rev-vdW-DF2 predicts that atomic C on the mixed N/Ti-terminated TiN(100) surface has a nearest-neighbour C_ads–N_surf distance of 1.31 Å and a nearest-neighbour C_ads–Ti_surf distance of 2.49 Å. rev-vdW-DF2 gives CF2 adsorbate on θ-TaN(0001) with 100% NH occupancy of the next N layer sites (associative (non-dissociative) adsorption at 1.12 nm⁻²) (remark: an idealized termination; at best metastable, as a reacted form is lower in r2SCAN+rVV10; a bond of the surface opens) a shortest interfacial C-N bond, adsorbate C to substrate N of 1.25 Å. r²SCAN+rVV10 gives CF2 on GaN(0001), top Ga atoms three-quarters NH2-terminated and one-quarter NH3-terminated (associative (non-dissociative) adsorption at 0.95 nm⁻²) (remark: the slab has an unscreened polarization field; at best metastable, as a reacted form is lower in r2SCAN+rVV10) a shortest interfacial C-N bond, adsorbate C to substrate N of 1.52 Å, a shortest hydrogen bond donated by surface N-H groups, H···F distance of 1.84 Å and a largest change in C-F bond length on adsorption of 0.136 Å.